crystal & space group & case & theory & remark & defect formation energy [eV] \\
\hline
trigonal BaCoO6Os & P312 & neutral Co self-interstitial, 27-site supercell, all Δμ = 0 relative to the elemental phases & DFT-PBEsol & - & -0.41 \\
rhombohedral C4Mo3NbTi4 & R3m & neutral antisite Nb on the Mo sublattice, 24-site supercell, all Δμ = 0 relative to the elemental phases & DFT (r2SCAN) & - & -0.58 \\
YSc2Zn & P4/mmm & neutral Zn vacancy, 32-atom cell, from the pure elements & PET-OMat-S (machine-learned potential) & - & 1.58 \\
monoclinic CoGe4Ni7 & Pm & neutral vacant Ni site (site 5 of 7), 24-site supercell, all Δμ = 0 relative to the elemental phases & r²SCAN+rVV10 & - & 0.65 \\
orthorhombic CaMg3O4 & Pmmm & neutral vacant O site (site 3 of 3), 32-site supercell, all Δμ = 0 relative to the elemental phases & DFT (LDA) & doubtful: it includes the strain energy of another functional's geometry & 7.13 \\
tetragonal Al3Ca2Ga4Zn & P-4m2 & neutral vacant Ca site, 30-site supercell, all Δμ = 0 relative to the elemental phases & PET-OMat-S (machine-learned potential) & - & 2.35 \\
triclinic CuGd2O14S2Te2 & P-1 & neutral vacant O site (site 7 of 7), 42-site supercell, all Δμ = 0 relative to the elemental phases & hybrid DFT (HSE06) & doubtful: it includes the strain energy of another functional's geometry & 3.00 \\
triclinic I3MnRb & P-1 & neutral vacant I site (2-fold site), 30-site supercell, all Δμ = 0 relative to the elemental phases & DFT (r2SCAN) & doubtful: it includes the strain energy of another functional's geometry & 3.02 \\
monoclinic As2BaO8Pt & C2/m & neutral Ar at an interstitial site, 36-site supercell, all Δμ = 0 relative to the elemental phases & hybrid DFT (HSE06) & - & 2.00 \\
NiAs-type MgSe & - & neutral vacant Mg site, Se-rich case, periodic cell with 36 atoms & hybrid DFT (HSE06) & doubtful: it includes the strain energy of another functional's geometry & 2.41 \\
Ti5Ru2C3 & R-3m & neutral C vacancy (site 1 of 2), 40-atom cell, from the pure elements & DFT-PBEsol & - & 1.64 \\
tetragonal FeGaNbNi & I-4m2 & neutral antisite Fe on the Nb sublattice, 32-site supercell, all Δμ = 0 relative to the elemental phases & DFT (r2SCAN) & doubtful: the cells may be in different spin or electronic states, so their differences needn't come from the stated change & -0.02 \\
monoclinic AlAs2Ga & Pm & neutral vacant Ga site (site 3 of 3), 48-site supercell, all Δμ = 0 relative to the elemental phases & DFT (r2SCAN) & - & 4.17 \\
CaAuAgIn & F-43m & neutral In vacancy, 32-atom cell, from the pure elements & PET-OMat-S (machine-learned potential) & - & 1.50 \\
monoclinic NbO12Ti5 & C2/m & neutral vacant O site (site 4 of 5), 36-site supercell, all Δμ = 0 relative to the elemental phases & hybrid DFT (HSE06) & doubtful: it includes the strain energy of another functional's geometry & 5.44 \\
monoclinic Co5Ir2Ni3 & Cm & neutral vacant Ir site (next to 4 Co, 3 Ir and 5 Ni), 30-site supercell, all Δμ = 0 relative to the elemental phases & SevenNet-0 (machine-learned potential) & - & 1.23 \\